First-principles data

Compound	Functional	Shortest distance to an Mo atom at the most stable adsorption site [Å]	Adsorption height at the most stable site, measured from the clean surface's topmost atom [Å]	Bader partial charge at the energetically preferred site [e]	Absolute Hirshfeld spin moment of the adatom at its most stable site [μ_B]
isolated Cu adatom on Mo(100)	PBEsol	2.59	1.18	-0.48	0.00